Computed values

crystal; space group; system; functional; remark; result
lutetium orthoaluminate; R3c, #161; -; MACE-MPA-0 (machine-learned potential); -; E_f -3.47 eV per atom
Na2S; Fm-3m; (110) surface, 20.3 Å film; PBE; -; calculated band gap 2.41 eV
CaAl2Si2(11-20) slab; P-3m1, #164; 6.2 Å film; r2SCAN; -; density of states within about 0.2 eV of the Fermi energy 0.184 states/eV per atom
W2SSe3; Pmc21; sheet, 1 layer; LDA; doubtful; CBM depth below vacuum 4.06 eV
Ca2CuO2Br2; -; neutral Ca vacancy in a sheet, 28-atom cell; PBE+D4; doubtful; work function 6.17 eV
SnGeO4; Cmmm, #65; P-on-O substitution (next to 1 Ge and 2 Sn), 1 in 16; PBEsol+D3(BJ); -; calculated energy gap between occupied and unoccupied states 0.000 eV
ZrVC2(11-20) slab; R-3m, #166; 7.8 Å film; LDA; -; density of states within about 0.2 eV of the Fermi energy 0.376 states/eV per atom
NiAs-type nickel sulphide(10-10) slab; -; 6.0 Å film; PBE; -; "mean nearest-neighbour distance 2.313 Å; film thickness measured between the outermost atomic centers 4.766 Å; shortest nearest-neighbor distance 2.296 Å"
TaWCo6; P-6m2; -; PBE; -; "a-axis length 5.134 Å; unit cell dimension c 4.124 Å"
ScAlN2; -; (11-20) film, about 8 Å thick ({110} on the underlying cubic axes); PBEsol; -; CBM depth below vacuum 3.08 eV
AlGaN2; P3m1, #156; neutral antisite Al on the Ga sublattice, 36-atom cell; LDA; -; "average outward breathing displacement of the defect's nearest neighbours -0.043 Å; largest host-atom relaxation distance 0.051 Å"
LiGe; I41/amd; (001) surface, 17.1 Å film; PBEsol; -; surface energy 0.51 J m-2